DFT results

With HSE06 on r²SCAN geometries, we obtain for an O atom (neighbours Zn at 1.88 Å (which has 4 O), In at 2.06 Å (5 O), In at 2.13 Å (6 O); 3.4 Å from the defect) at an O vacancy (charge +1; the missing O was bonded to 2 In and 1 Ga; nearest metals Ga at 1.3 Å, In at 1.9 Å, In at 2.7 Å, Ga at 3.3 Å and Zn at 3.6 Å) in reduced-density amorphous InGaZnO₄ (ρ = 5.53 g cm⁻³) (remark: not checked against measurements; a learned potential made the glass; this form is never the stable one in HSE06) a ¹⁷O isotropic hyperfine coupling constant of -30.5 MHz, an oxygen-17 principal hyperfine parameter A of smallest magnitude of -20.5 MHz, a principal ¹⁷O hyperfine coupling constant of intermediate magnitude of -20.7 MHz and a principal ¹⁷O hyperfine coupling constant of largest magnitude of -50.4 MHz.